Compound, System, Functional, Remark, Result
"tetragonal (P42/nmc) HfO2:N,H with anion-site concentrations of 3.12% N and 3.12% H", "relaxed lattice, Hf32O60N2H2 simulation cell", r²SCAN, not checked against measurements; the tetragonal cell has distorted in this method, calculated band gap (counting any defect levels) 4.32 eV
polar Pca2₁ phase of Hf0.5Zr0.5O2 with 6.25 cat.% Sr and compensating vacancies on 3.12% of O sites, "polar-phase (111) in-plane lattice, ε∥ = 0%, this phase in its lowest-energy epitaxial orientation, single quasirandom Hf15Zr15Sr2O62 supercell", HSE06 on r2SCAN+rVV10 geometries, not checked against measurements, calculated band gap (counting any defect levels) 5.12 eV
wurtzite AlN co-doped with Be (4.17% of cation sites) and Sn (4.17% of cation sites), "zero stress, single Al44Be2Sn2N48 SQS, lowest-energy unconstrained switching path found, 48 f.u. reversed", HSE06 on r2SCAN+rVV10 geometries, -, calculated band gap (at the transition state) 4.51 eV
a 6-layer stack of WS2 in AbA BcB AbA CaC BcB CaC stacking, "sites lettered from the bottom, anions in capitals", rev-vdW-DF2 with spin-orbit coupling, not checked against measurements, calculated band gap 0.88 eV
B3-type AlN with cation-site occupancies of 8.33% Ga and 8.33% Gd, "unstressed, disorder represented by a single Al40Ga4Gd4N48 quasirandom cell", DFT-LDA, the same calculation in HSE06 missed its lab check; 4f levels left out, calculated band gap (counting any defect levels) 2.97 eV
polar orthorhombic (Pca21) HfO2 with Ga on 9.38% of the cation sites and V on 9.38% of the cation sites, "stress-free, one quasi-random Hf26Ga3V3O64 cell", HSE06 on r2SCAN+rVV10 geometries, not checked against measurements, calculated band gap (counting any defect levels) 3.17 eV
bilayer of GaSe-type GaInTe2 (Te-Ga-In-Te from the bottom) on GaSe-type GaInTe2 (Te-In-Ga-Te from the bottom) in AbbA BaaB stacking, "site letters run upward through the stack, cations lowercase and anions uppercase", HSE06 on r2SCAN+rVV10 geometries, not checked against measurements, calculated band gap 1.47 eV
wurtzite GaN co-doped with Sr (4.17% of cation sites) and Si (4.17% of cation sites), "no applied stress, one quasirandom Ga44Sr2Si2N48 supercell, single-domain homogeneous reversal by way of the h-BN-type structure", HSE06 on r2SCAN+rVV10 geometries, -, calculated band gap (at the transition state) 2.57 eV
tetragonal (P42/nmc) ZrO2 with Ca on 6.25% of the cation sites and Mo on 6.25% of the cation sites, "stress-free, one quasi-random Zr28Ca2Mo2O64 cell", HSE06 on r2SCAN+rVV10 geometries, not checked against measurements, calculated band gap (counting any defect levels) 3.55 eV
wurtzite AlN co-doped with Be (4.17% of cation sites) and Ti (4.17% of cation sites), "unstressed, disorder represented by a single Al44Be2Ti2N48 quasirandom cell", r²SCAN, the same calculation in HSE06 missed its lab check, calculated band gap (counting any defect levels) 3.34 eV
"ZrSSe/HfSe2 heterobilayer (top/bottom) in AbC/AcB stacking, upper layer S-Zr-Se bottom to top", "stacking listed bottom to top, anions in uppercase, layers strained to a common in-plane lattice constant", HSE06 on r2SCAN+rVV10 geometries, not checked against measurements, calculated band gap 1.10 eV
"Ti-doped rock-salt MgO (1 Ti replacing Mg, 1 Mg vacancy, 16 formula units)", "lowest-energy arrangement identified, zero stress, space group I4/mmm", GGA-PBEsol, not checked against measurements, calculated band gap 3.28 eV
"(Al, Mo)-codoped t-ZrO2 (P42/nmc) with dopants on 12.5% and 6.25% of cation sites, respectively", "unstressed, disorder represented by a single Zr26Al4Mo2O64 quasirandom cell", HSE06 on r2SCAN+rVV10 geometries, "not checked against measurements; the tetragonal cell is distorted, and is tetragonal only on average", calculated band gap (counting any defect levels) 3.54 eV
wurtzite-structure Zn0.67Mg0.33O with 4.17% cation-site occupancy by hafnium and 4.17% charge-compensating metal-site vacancies, "no applied stress, one quasirandom Zn28Mg16Hf2O48 supercell, single-domain homogeneous reversal by way of the h-BN-type structure", HSE06 on r2SCAN+rVV10 geometries, -, calculated band gap (at the transition state) 3.47 eV
polar orthorhombic (Pca21) ZrO2 with uncompensated vacancies on 3.12% of the O sites, "clamped to the polar phase's (111) plane at 0% biaxial strain, in its own lowest orientation, Zr32O62 cell", r2SCAN+rVV10, not checked against measurements, calculated band gap (counting any defect levels) 1.60 eV
antipolar Pbca-ZrO2 with 12.5% of the host cations replaced by scandium and 3.12% of the oxygen sites left vacant to compensate, "polar-phase (001) in-plane lattice, ε∥ = +2%, this phase in its lowest-energy epitaxial orientation, single quasirandom Zr28Sc4O62 supercell", HSE06 on r2SCAN+rVV10 geometries, not checked against measurements, calculated band gap (counting any defect levels) 5.18 eV
T-phase (P42/nmc) Hf0.5Zr0.5O2 (001) film with 6 layers of metal ions and vacuum on both sides, "indexed using lattice parameters 3.6, 3.6 and 5.2 Å, Hf planes alternating with Zr planes, 1 exchange(s) of type O → 2 Cl per 26 Å² on each of the two surfaces", one-shot HSE06 on r2SCAN+rVV10 orbitals and geometries, not checked against measurements; it may have no barrier to the lower form; only metastable; the k-mesh can miss a band edge, calculated band gap (counting any surface states) 4.58 eV
held-flat layered hexagonal ZnO with S on the anion site at 8.33% occupancy, "relaxed lattice, Zn48O44S4 simulation cell", HSE06 on r2SCAN+rVV10 geometries, this method missed its lab check, calculated band gap (counting any defect levels) 2.50 eV
"AgBiP2Se6 monolayer, CuInP2S6 structure type", "upward-pointing dipole, relaxed from a polar starting structure", HSE06 on r2SCAN+rVV10 geometries, not checked against measurements, calculated band gap 2.35 eV
perovskite BaTiO3 with 6 La for Ba and 6 Al for Ti in 8 formula units, "one quasi-random cell, stress-free, space group Ama2", DD-PBE0 on r2SCAN+rVV10 geometries, not checked against measurements, calculated band gap 4.41 eV
zinc blende AlN with Fe on 4.17% of the cation sites, "stress-free, one quasi-random Al46Fe2N48 cell", HSE06 on r2SCAN+rVV10 geometries, this method missed its lab check, calculated band gap (counting any defect levels) 3.53 eV
"layered hexagonal Zn0.67Mg0.33O with Ga donors on 8.33% of the cation sublattice and compensating metal-site vacancies on 4.17% of it, flat layers imposed", "unstressed, disorder represented by a single Zn26Mg16Ga4O48 quasirandom cell", r2SCAN+rVV10, the same calculation in HSE06 missed its lab check, calculated band gap (counting any defect levels) 2.00 eV
polar orthorhombic (Pca21) ZrO2 with Ce on 12.5% of the cation sites, "(001) layer, +2% biaxial strain, one quasi-random Zr28Ce4O64 structure, lowest polarization-inversion path found with no constraint on the path, 32 formula units", HSE06 on r2SCAN+rVV10 geometries, -, calculated band gap (at the transition state) 3.83 eV
zinc blende AlN with In on 8.33% of the cation sites and La on 8.33% of the cation sites, "stress-free, one quasi-random Al40In4La4N48 cell", r²SCAN, the same calculation in HSE06 missed its lab check, calculated band gap (counting any defect levels) 2.72 eV
B3-type AlN with cation-site occupancies of 12.5% Mg and 12.5% Ge, "unstressed, disorder represented by a single Al36Mg6Ge6N48 quasirandom cell", DFT-LDA, the same calculation in HSE06 missed its lab check, calculated band gap (counting any defect levels) 2.41 eV
a (101) superlattice of rutile TiO2 and ZrO2, "2 and 2 cation planes in turn, stress-free, space group P21/c", r2SCAN+rVV10, not checked against measurements, calculated band gap 2.68 eV
B3-type AlN with cation-site occupancies of 4.17% Zn and 4.17% Ge, "unstressed, disorder represented by a single Al44Zn2Ge2N48 quasirandom cell", HSE06 on r2SCAN+rVV10 geometries, this method missed its lab check, calculated band gap (counting any defect levels) 3.32 eV
wurtzite GaN co-doped with Sr (25% of cation sites) and Hf (25% of cation sites), "unstressed, disorder represented by a single Ga24Sr12Hf12N48 quasirandom cell", HSE06 on r2SCAN+rVV10 geometries, this method missed its lab check, calculated band gap (counting any defect levels) 2.05 eV
wurtzite GaN co-doped with Be (4.17% of cation sites) and Ge (4.17% of cation sites), "unstressed, disorder represented by a single Ga44Be2Ge2N48 quasirandom cell", GGA-PBEsol, the same calculation in HSE06 missed its lab check, calculated band gap (counting any defect levels) 1.86 eV
"(Sr,Mo)-codoped HfO2 in the non-polar Pbcn phase, with Sr on 6.25% and Mo on 6.25% of cation sites", "unstressed, disorder represented by a single Hf28Sr2Mo2O64 quasirandom cell", HSE06 on r2SCAN+rVV10 geometries, not checked against measurements, calculated band gap (counting any defect levels) 3.58 eV
"AlN, layered hexagonal, buckling suppressed by constraint, cation-site dopants Zn (12.5%) and W (4.17%)", "unstressed, disorder represented by a single Al40Zn6W2N48 quasirandom cell", HSE06 on r2SCAN+rVV10 geometries, this method missed its lab check, calculated band gap (counting any defect levels) 1.25 eV
non-polar orthorhombic Hf0.5Zr0.5O2 (space group Pbcn), "polar-phase (011) in-plane lattice, ε∥ = +2%, this phase in its lowest-energy epitaxial orientation, single quasirandom Hf16Zr16O64 supercell", HSE06 on r2SCAN+rVV10 geometries, not checked against measurements, calculated band gap 6.13 eV